Computed values

* monoclinic EuGdO2Cl [C2/m, No. 12]: GGA-PBE theoretical density 6.53 g/cm3, E_compound − E_competing phases -18 meV/atom, E_coh per atom 5.70 eV atom⁻¹
* tetragonal ThNTe [I4/mmm, No. 139]: r2SCAN+rVV10 volume 24.8 Å³/atom